{"formula": "MgZn3S4", "sg": "Pm", "case": "at 300 K", "xc": "r²SCAN", "phonon thermal conductivity in the a direction inside one 100 nm grain [W/m-K]": 5.5, "lattice thermal conductivity along the b axis within a single 100 nm grain [W/m-K]": 7.3, "intragrain lattice thermal conductivity along c for a grain size of 100 nm [W/m-K]": 5.3}